{"compound": "CdSnTe4Zn2", "space_group": "I-4, No. 82", "system": "uniaxially strained by +1.5% along [001]", "method": "HSE06 hybrid DFT", "mean transverse strain ε_trans [%]": -0.572}
{"compound": "PbS2Se2Sn3", "space_group": "C2/m, No. 12", "method": "MACE-MPA-0 (machine-learned potential)", "ΔH_f [eV per atom]": -0.5}
{"compound": "OSr", "space_group": "P6_3/mmc, No. 194", "method": "r2SCAN meta-GGA", "unit-cell edge length a [Å]": 3.555, "cell parameter along the c axis [Å]": 6.219, "ρ_calc [g/cm^3]": 5.056, "average nearest-neighbor distance [Å]": 2.575, "average distance from Sr to its 6 nearest neighbors [Å]": 2.575, "experiment": "OSr (rock salt, Fm-3m): density = 4.99 g/cm³ (300 K, X-ray density)"}
{"compound": "Ga4O7Sr", "space_group": "C2/c, No. 15", "method": "SCAN0", "calculated lowest direct bandgap [eV]": 5.365}